| Compound | Space group | Case | Functional | Result |
|---|---|---|---|---|
| KLaTe2 | R-3m | +3% axial strain in the [1-100] direction | revPBE | E_strain 4.133 meV per atom; axial stress under uniaxial loading (tensile positive) 1.102 GPa |
| ordered AlP0.5Sb0.5 | R3m | 8 GPa | r²SCAN | calculated band-gap energy 0.50 eV |